Simulation summary

HSE gives C on Al's site next to N on O's site in alpha-Al2O3 (R-3c) a magnetic moment (q = 0) of 0 μB, a magnetic moment (q = -2) of 0 μB and a magnetic moment (q = -3) of 1 μB.
HSE gives substitutional S adjacent to the Ni interstitial in diamond cubic elemental silicon a magnetic moment (q = +2) of 0 μB, a magnetic moment (q = +1) of 1 μB and a magnetic moment (q = 0) of 0 μB.